Calculated properties

gas-phase ligand-exchange TS for PtF6 + BCl3 → PtClF5 + BCl2F, triplet path, step 1 of 2 | ωB97X-D3(BJ) | distance between the Pt and F atoms whose bond is broken in the reaction 2.12 Å | Mayer bond order of the Pt–F bond broken in the reaction 0.24 | distance between the B and Cl atoms whose bond is broken in the reaction 2.32 Å | Mayer bond order of the B–Cl bond broken in the reaction 0.43 | Pt–Cl distance (bond formed in the reaction) 3.54 Å | bond order (Mayer) of the Pt–Cl bond formed on going from reactants to products 0.03
the transition state of the gas-phase protolysis PtF6 + HCl → PtClF5 + HF, triplet path, step 2 of 2 | ωB97X-D3(BJ) | distance between the Pt and F atoms whose bond is broken in the reaction 2.54 Å | Mayer bond order of the Pt–F bond broken in the reaction 0.16 | distance between the H and Cl atoms whose bond is broken in the reaction 3.71 Å | Mayer bond order of the H–Cl bond broken in the reaction 0.00 | Pt–Cl distance (bond formed in the reaction) 2.97 Å | bond order (Mayer) of the Pt–Cl bond formed on going from reactants to products 0.20